DFT results

Q: What does LAK on r²SCAN geometries give for Mg-doped GaN (P63mc, 6.25% of Ga sites substituted, 2.7×10²¹ cm⁻³) (periodic array of neutral dopants, at the undoped r2SCAN lattice, no spin-orbit coupling) (remark: the same calculation in HSE06 missed its lab check)?
A: The shift of the absorption onset to higher energy on adding as many holes to the rigid bands of the undoped host is 0.480 eV, the optical effective mass of the undoped host at the same hole concentration in the rigid-band approximation is 1.45 m_e and the unscreened free-carrier plasma energy from rigid emptying of the undoped host's valence bands to the same hole concentration is 1.61 eV.

Task: estimate the HSE06 on r²SCAN geometries result for SnO2 (space group P42/mnm) with 1.56% of the O atoms replaced by H (8.6×10²⁰ cm⁻³) (periodic array of neutral dopants, at the undoped r2SCAN lattice, no spin-orbit coupling) (remark: this method missed its lab check).
Answer: optical bandgap increase with EF raised rigidly in the undoped host bands to give the same electron count 1.295 eV, optical mass m_opt of the unperturbed host bands filled to the same electron concentration 0.361 m_e and ħω_p (unscreened, undoped host in the RBA, equal electron density) 1.81 eV

Q: What does TASK on r²SCAN geometries give for β-Ga2O3 (C2/m) with Hf on 8.33% of the Ga sites (3.2×10²¹ cm⁻³) (periodic array of neutral dopants, site beside 6 O, at the undoped r2SCAN lattice, no spin-orbit coupling) (remark: the same calculation in HSE06 missed its lab check)?
A: The optical bandgap increase with EF raised rigidly in the undoped host bands to give the same electron count is 1.821 eV, the optical mass m_opt of the unperturbed host bands filled to the same electron concentration is 0.597 m_e and the ħω_p (unscreened, undoped host in the RBA, equal electron density) is 2.71 eV.

Task: estimate the LAK on r²SCAN geometries result for SnO2 (space group P42/mnm) with 1.56% of the O atoms replaced by F (8.6×10²⁰ cm⁻³) (periodic array of neutral dopants, at the undoped r2SCAN lattice, no spin-orbit coupling) (remark: the same calculation in HSE06 missed its lab check).
Answer: optical bandgap increase with EF raised rigidly in the undoped host bands to give the same electron count 1.238 eV, optical mass m_opt of the unperturbed host bands filled to the same electron concentration 0.381 m_e and ħω_p (unscreened, undoped host in the RBA, equal electron density) 1.77 eV

Task: estimate the HSE06 on r²SCAN geometries result for SnO2 (P42/mnm) with W on 6.25% of the Sn sites (1.7×10²¹ cm⁻³) (periodic array of neutral dopants, at the undoped r2SCAN lattice, no spin-orbit coupling) (remark: this method missed its lab check; dopant states pin the Fermi level, so the carrier count is an estimate).
Answer: optical bandgap increase with EF raised rigidly in the undoped host bands to give the same electron count 0.771 eV, optical mass m_opt of the unperturbed host bands filled to the same electron concentration 0.304 m_e and ħω_p (unscreened, undoped host in the RBA, equal electron density) 1.25 eV

Q: What does TASK on r²SCAN geometries give for the F-43m phase of GaAs with S-for-As substitution at 6.25% of the As positions (doping level 1.4×10²¹ cm⁻³) (periodic array of neutral dopants, at the undoped r2SCAN lattice, no spin-orbit coupling) (remark: the same calculation in HSE06 missed its lab check)?
A: The optical bandgap increase with EF raised rigidly in the undoped host bands to give the same electron count is 0.910 eV, the optical mass m_opt of the unperturbed host bands filled to the same electron concentration is 0.239 m_e and the ħω_p (unscreened, undoped host in the RBA, equal electron density) is 2.82 eV.

Q: What does LAK on r²SCAN geometries give for heavily Sn-doped In2O3 (Ia-3) with 1.56% substitution on the In sublattice (4.8×10²⁰ cm⁻³) (periodic array of neutral dopants, site beside 6 O, at the undoped r2SCAN lattice, site symmetry -3, no spin-orbit coupling) (remark: the same calculation in HSE06 missed its lab check; another form is close in energy, and other methods may prefer it)?
A: The optical bandgap increase with EF raised rigidly in the undoped host bands to give the same electron count is 0.821 eV, the optical mass m_opt of the unperturbed host bands filled to the same electron concentration is 0.335 m_e and the ħω_p (unscreened, undoped host in the RBA, equal electron density) is 1.40 eV.

Task: estimate the LAK on r²SCAN geometries result for ZnO (P63mc) with Ti on 2.08% of the Zn sites (8.8×10²⁰ cm⁻³) (periodic array of neutral dopants, at the undoped r2SCAN lattice, no spin-orbit coupling) (remark: the same calculation in HSE06 missed its lab check).
Answer: optical bandgap increase with EF raised rigidly in the undoped host bands to give the same electron count 1.615 eV, optical mass m_opt of the unperturbed host bands filled to the same electron concentration 0.520 m_e and ħω_p (unscreened, undoped host in the RBA, equal electron density) 2.16 eV

Task: estimate the r2SCAN meta-GGA result for zinc-doped P6₃mc GaN with 2.08% substitution on the gallium sublattice (9.2×10²⁰ dopant atoms/cm³) (periodic array of neutral dopants, at the undoped r2SCAN lattice, no spin-orbit coupling) (remark: the same calculation in HSE06 missed its lab check).
Answer: blue shift of the absorption edge 0.147 eV, m*_opt (holes) 1.63 m_e and bare free-carrier plasmon energy 0.880 eV

Task: estimate the TASK on r²SCAN geometries result for InAs (F-43m) with Si on 6.25% of the In sites (1.1×10²¹ cm⁻³) (periodic array of neutral dopants, at the undoped r2SCAN+rVV10 lattice, no spin-orbit coupling) (remark: the same calculation in HSE06 missed its lab check).
Answer: optical bandgap increase with EF raised rigidly in the undoped host bands to give the same electron count 1.528 eV, optical mass m_opt of the unperturbed host bands filled to the same electron concentration 0.272 m_e and ħω_p (unscreened, undoped host in the RBA, equal electron density) 2.37 eV

Task: estimate the r2SCAN meta-GGA result for monoclinic Ga2O3 (β phase, C2/m) with a substitutional Si density of 6.3×10²⁰/cm³ (1.67% of the Ga lattice sites) (periodic array of neutral dopants, site beside 4 O, at the undoped r2SCAN lattice, no spin-orbit coupling) (remark: the same calculation in HSE06 missed its lab check).
Answer: optical bandgap increase with EF raised rigidly in the undoped host bands to give the same electron count 0.845 eV, optical mass m_opt of the unperturbed host bands filled to the same electron concentration 0.390 m_e and ħω_p (unscreened, undoped host in the RBA, equal electron density) 1.50 eV

Task: estimate the r2SCAN meta-GGA result for β-Ga2O3 (C2/m) with substitutional Si_Ga at a concentration of 1.6×10²¹ cm⁻³ (4.17% of Ga sites) (periodic array of neutral dopants, site beside 4 O, at the undoped r2SCAN lattice, site symmetry m, no spin-orbit coupling) (remark: the same calculation in HSE06 missed its lab check).
Answer: optical bandgap increase with EF raised rigidly in the undoped host bands to give the same electron count 1.370 eV, optical mass m_opt of the unperturbed host bands filled to the same electron concentration 0.485 m_e and ħω_p (unscreened, undoped host in the RBA, equal electron density) 2.12 eV

Q: What does r2SCAN meta-GGA give for InGaZnO4 (R3m) with Ti on 25% of the Zn sites (3.1×10²¹ cm⁻³) (crystal with Ga and Zn in separate layers, periodic array of neutral dopants, at the undoped r2SCAN lattice, no spin-orbit coupling) (remark: the same calculation in HSE06 missed its lab check; dopant states pin the Fermi level, so the carrier count is an estimate)?
A: The optical bandgap increase with EF raised rigidly in the undoped host bands to give the same electron count is 1.844 eV, the optical mass m_opt of the unperturbed host bands filled to the same electron concentration is 0.632 m_e and the ħω_p (unscreened, undoped host in the RBA, equal electron density) is 2.38 eV.

Task: estimate the LAK on r²SCAN geometries result for InP (F-43m) with C on 3.12% of the P sites (6.1×10²⁰ cm⁻³) (periodic array of neutral dopants, at the undoped r2SCAN+rVV10 lattice, no spin-orbit coupling) (remark: the same calculation in HSE06 missed its lab check).
Answer: shift of the absorption onset to higher energy on adding as many holes to the rigid bands of the undoped host 0.315 eV, optical effective mass of the undoped host at the same hole concentration in the rigid-band approximation 0.551 m_e and unscreened free-carrier plasma energy from rigid emptying of the undoped host's valence bands to the same hole concentration 1.24 eV

Q: What does r2SCAN meta-GGA give for Fd-3m Ge_(1−x)In_x with x = 0.463% (2.0×10²⁰ substitutional In atoms per cm³) (periodic array of neutral dopants, at the undoped r2SCAN lattice, no spin-orbit coupling, conduction band edge taken at L) (remark: the same calculation in HSE06 missed its lab check)?
A: The blue shift of the absorption edge of the undoped host at the same hole concentration in jellium is 0.348 eV, the hole optical effective mass (undoped host, same hole concentration, jellium background) is 0.260 m_e and the unscreened plasma energy of the undoped host at the same hole concentration with a jellium background is 1.04 eV.

Task: estimate the LAK on r²SCAN geometries result for InAs (F-43m) with Cd on 3.12% of the In sites (5.6×10²⁰ cm⁻³) (periodic array of neutral dopants, at the undoped r2SCAN+rVV10 lattice, no spin-orbit coupling) (remark: the same calculation in HSE06 missed its lab check).
Answer: shift of the absorption onset to higher energy on adding as many holes to the rigid bands of the undoped host 0.353 eV, optical effective mass of the undoped host at the same hole concentration in the rigid-band approximation 0.490 m_e and unscreened free-carrier plasma energy from rigid emptying of the undoped host's valence bands to the same hole concentration 1.25 eV

Q: What does r2SCAN meta-GGA give for Zr-doped InGaZnO4 (R3m, 6.25% of In sites, 7.7×10²⁰ cm⁻³) (crystal with Ga and Zn in separate layers, periodic array of neutral dopants, at the undoped r2SCAN lattice, no spin-orbit coupling) (remark: the same calculation in HSE06 missed its lab check)?
A: The optical bandgap increase with EF raised rigidly in the undoped host bands to give the same electron count is 1.005 eV, the optical mass m_opt of the unperturbed host bands filled to the same electron concentration is 0.391 m_e and the ħω_p (unscreened, undoped host in the RBA, equal electron density) is 1.64 eV.

Task: estimate the r2SCAN meta-GGA result for Si-doped GaN (P63mc, 6.25% of Ga sites substituted, 2.7×10²¹ cm⁻³) (periodic array of neutral dopants, at the undoped r2SCAN lattice, no spin-orbit coupling) (remark: the same calculation in HSE06 missed its lab check).
Answer: optical bandgap increase with EF raised rigidly in the undoped host bands to give the same electron count 2.209 eV, optical mass m_opt of the unperturbed host bands filled to the same electron concentration 0.638 m_e and ħω_p (unscreened, undoped host in the RBA, equal electron density) 2.44 eV

Q: What does TASK on r²SCAN geometries give for InAs (F-43m) at a substitutional Zn doping level of 6.6×10²⁰ cm⁻³ (In-site dopant fraction x = 3.7%) (periodic array of neutral dopants, at the undoped r2SCAN+rVV10 lattice, no spin-orbit coupling) (remark: the same calculation in HSE06 missed its lab check)?
A: The blue shift of the absorption edge is 0.400 eV, the m*_opt (holes) is 0.470 m_e and the bare free-carrier plasmon energy is 1.39 eV.

Q: What does TASK on r²SCAN+rVV10 geometries give for 2H-MoTe2:Ta (P63/mmc, [Ta] = 4.1×10²⁰ cm⁻³, 3.12% of Mo sites) (bulk layered crystal, periodic array of neutral dopants, at the undoped r2SCAN+rVV10 lattice, no spin-orbit coupling) (remark: the same calculation in HSE06 missed its lab check)?
A: The shift of the absorption onset to higher energy on adding as many holes to the rigid bands of the undoped host is 0.083 eV, the optical effective mass of the undoped host at the same hole concentration in the rigid-band approximation is 1.10 m_e and the unscreened free-carrier plasma energy from rigid emptying of the undoped host's valence bands to the same hole concentration is 0.712 eV.

Q: What does TASK on r²SCAN geometries give for In-doped ZnO (P63mc, 2.78% of Zn sites substituted, 1.2×10²¹ cm⁻³) (periodic array of neutral dopants, at the undoped r2SCAN lattice, no spin-orbit coupling) (remark: the same calculation in HSE06 missed its lab check)?
A: The optical bandgap increase with EF raised rigidly in the undoped host bands to give the same electron count is 1.281 eV, the optical mass m_opt of the unperturbed host bands filled to the same electron concentration is 0.460 m_e and the ħω_p (unscreened, undoped host in the RBA, equal electron density) is 1.88 eV.

Task: estimate the LAK on r²SCAN geometries result for In2O3 (Ia-3) with Ge on 3.12% of the In sites (9.5×10²⁰ cm⁻³) (periodic array of neutral dopants, site beside 6 O, at the undoped r2SCAN lattice, site symmetry -3, no spin-orbit coupling) (remark: the same calculation in HSE06 missed its lab check; another form is close in energy, and other methods may prefer it).
Answer: optical bandgap increase with EF raised rigidly in the undoped host bands to give the same electron count 1.184 eV, optical mass m_opt of the unperturbed host bands filled to the same electron concentration 0.392 m_e and ħω_p (unscreened, undoped host in the RBA, equal electron density) 1.83 eV

Task: estimate the LAK on r²SCAN geometries result for monoclinic Ga2O3 (β phase, C2/m) with a substitutional Si density of 9.5×10²⁰/cm³ (2.5% of the Ga lattice sites) (periodic array of neutral dopants, site beside 4 O, at the undoped r2SCAN lattice, no spin-orbit coupling) (remark: the same calculation in HSE06 missed its lab check).
Answer: optical bandgap increase with EF raised rigidly in the undoped host bands to give the same electron count 1.027 eV, optical mass m_opt of the unperturbed host bands filled to the same electron concentration 0.427 m_e and ħω_p (unscreened, undoped host in the RBA, equal electron density) 1.75 eV

Task: estimate the LAK on r²SCAN geometries result for the F-43m phase of GaAs with Cd-for-Ga substitution at 6.25% of the Ga positions (doping level 1.4×10²¹ cm⁻³) (periodic array of neutral dopants, at the undoped r2SCAN lattice, no spin-orbit coupling) (remark: the same calculation in HSE06 missed its lab check).
Answer: shift of the absorption onset to higher energy on adding as many holes to the rigid bands of the undoped host 0.627 eV, optical effective mass of the undoped host at the same hole concentration in the rigid-band approximation 0.453 m_e and unscreened free-carrier plasma energy from rigid emptying of the undoped host's valence bands to the same hole concentration 2.05 eV

Q: What does TASK on r²SCAN geometries give for Fd-3m Ge_(1−x)B_x with x = 0.463% (2.0×10²⁰ substitutional B atoms per cm³) (periodic array of neutral dopants, at the undoped r2SCAN lattice, no spin-orbit coupling, conduction band edge taken at L) (remark: the same calculation in HSE06 missed its lab check)?
A: The shift of the absorption onset to higher energy on adding as many holes to the rigid bands of the undoped host is 0.332 eV, the optical effective mass of the undoped host at the same hole concentration in the rigid-band approximation is 0.238 m_e and the unscreened free-carrier plasma energy from rigid emptying of the undoped host's valence bands to the same hole concentration is 1.08 eV.

Q: What does r2SCAN meta-GGA give for β-Ga2O3 (C2/m) with substitutional Cl_O at a concentration of 1.6×10²¹ cm⁻³ (2.78% of O sites) (periodic array of neutral dopants, site beside 3 Ga (1 of them tetrahedral), at the undoped r2SCAN lattice, site symmetry m, no spin-orbit coupling) (remark: the same calculation in HSE06 missed its lab check)?
A: The optical bandgap increase with EF raised rigidly in the undoped host bands to give the same electron count is 1.370 eV, the optical mass m_opt of the unperturbed host bands filled to the same electron concentration is 0.485 m_e and the ħω_p (unscreened, undoped host in the RBA, equal electron density) is 2.12 eV.

Task: estimate the r2SCAN meta-GGA result for niobium-doped R3m InGaZnO4 with a dopant concentration of 3.1×10²¹ cm⁻³ (25% of the gallium sites) (crystal with Ga and Zn in separate layers, periodic array of neutral dopants, at the undoped r2SCAN lattice, site symmetry m, no spin-orbit coupling) (remark: the same calculation in HSE06 missed its lab check; another form is close in energy, and other methods may prefer it; dopant states pin the Fermi level, so the carrier count is an estimate).
Answer: optical bandgap increase with EF raised rigidly in the undoped host bands to give the same electron count 1.796 eV, optical mass m_opt of the unperturbed host bands filled to the same electron concentration 0.621 m_e and ħω_p (unscreened, undoped host in the RBA, equal electron density) 2.33 eV

Task: estimate the TASK on r²SCAN geometries result for GaAs (F-43m) at a substitutional S doping level of 6.9×10²⁰ cm⁻³ (As-site dopant fraction x = 3.12%) (periodic array of neutral dopants, at the undoped r2SCAN lattice, no spin-orbit coupling) (remark: the same calculation in HSE06 missed its lab check).
Answer: optical bandgap increase with EF raised rigidly in the undoped host bands to give the same electron count 0.728 eV, optical mass m_opt of the unperturbed host bands filled to the same electron concentration 0.209 m_e and ħω_p (unscreened, undoped host in the RBA, equal electron density) 2.13 eV

Task: estimate the r2SCAN meta-GGA result for InAs (F-43m) at a substitutional Ge doping level of 6.6×10²⁰ cm⁻³ (In-site dopant fraction x = 3.7%) (periodic array of neutral dopants, at the undoped r2SCAN+rVV10 lattice, no spin-orbit coupling) (remark: the same calculation in HSE06 missed its lab check; the sampled k-points may miss some valleys).
Answer: absorption-edge upshift ΔE (undoped host + jellium, same electron concentration n) 1.438 eV, Drude effective mass of the pure host with as many conduction electrons on a homogeneous positive background 0.238 m_e and unscreened plasma frequency of the undoped host with the same number of electrons in a jellium background 1.95 eV

Q: What does HSE06 on r²SCAN geometries give for In2O3 (Ia-3) with Nb on 6.25% of the In sites (1.9×10²¹ cm⁻³) (periodic array of neutral dopants, site beside 6 O, at the undoped r2SCAN lattice, site symmetry 2, no spin-orbit coupling) (remark: this method missed its lab check; another form is close in energy, and other methods may prefer it)?
A: The optical bandgap increase with EF raised rigidly in the undoped host bands to give the same electron count is 1.735 eV, the optical mass m_opt of the unperturbed host bands filled to the same electron concentration is 0.440 m_e and the ħω_p (unscreened, undoped host in the RBA, equal electron density) is 2.45 eV.

Q: What does TASK on r²SCAN geometries give for the F-43m phase of GaAs with Se-for-As substitution at 6.25% of the As positions (doping level 1.4×10²¹ cm⁻³) (periodic array of neutral dopants, at the undoped r2SCAN lattice, no spin-orbit coupling) (remark: the same calculation in HSE06 missed its lab check; the sampled k-points may miss some valleys)?
A: The absorption-edge upshift ΔE (undoped host + jellium, same electron concentration n) is 0.876 eV, the Drude effective mass of the pure host with as many conduction electrons on a homogeneous positive background is 0.237 m_e and the unscreened plasma frequency of the undoped host with the same number of electrons in a jellium background is 2.83 eV.

Q: What does TASK on r²SCAN geometries give for InGaZnO4 (R3m) with Ti on 11.1% of the Ga sites (1.4×10²¹ cm⁻³) (crystal with Ga and Zn in separate layers, periodic array of neutral dopants, at the undoped r2SCAN lattice, no spin-orbit coupling) (remark: the same calculation in HSE06 missed its lab check; dopant states pin the Fermi level, so the carrier count is an estimate)?
A: The optical bandgap increase with EF raised rigidly in the undoped host bands to give the same electron count is 1.118 eV, the optical mass m_opt of the unperturbed host bands filled to the same electron concentration is 0.437 m_e and the ħω_p (unscreened, undoped host in the RBA, equal electron density) is 1.85 eV.